DFT results

We ran LAK on r²SCAN geometries on an In atom (bonded to 6 O at 2.11 to 2.23 Å) in amorphous multicomponent oxide with In, Ga and Zn cations in a mole ratio of 3:2:1 (defect-free, quenched sample 5) (remark: such values missed their lab check, which had only other elements; a learned potential made the glass; the sign means little, as η is near 1) and found that its quadrupole coupling C_Q of ¹¹⁵In is 57 MHz. When an In atom (bonded to 6 O at 2.10 to 2.43 Å) in amorphous In-Ga oxide (In:Ga = 2:1) (defect-free, quenched sample 5) is calculated with LAK on r²SCAN geometries (remark: such values missed their lab check, which had only other elements; a learned potential made the glass), the quadrupole coupling C_Q of ¹¹⁵In is 237 MHz. When an In atom (bonded to 5 O at 2.09 to 2.32 Å) in amorphous indium-zinc oxide (2:1 In:Zn) (defect-free, quenched sample 3) is calculated with r²SCAN with semicore states (remark: such values missed their lab check, which had only other elements; a learned potential made the glass), the quadrupole coupling C_Q of ¹¹⁵In is 478 MHz. When an In atom (bonded to 5 O; 3.76 Å from the defect) at an O vacancy with one H 3.0 Å away (charge -1; as H on metal; the missing O was bonded to 1 In and 3 Zn; the metals nearest to the vacant site are Zn at 1.4 Å, Zn at 1.5 Å, In at 2.1 Å, Zn at 2.5 Å and Zn at 3.2 Å) in amorphous In-Zn oxide (In:Zn = 1:3) is calculated with LAK on r²SCAN geometries (remark: such values missed their lab check, which had only other elements; a learned potential made the glass; it may ionize in a larger cell; metals trap two of the electrons, and in HSE06 such forms are almost never as stable as charge +1; the sign means little, as η is near 1), the quadrupole coupling C_Q of ¹¹⁵In is 133 MHz.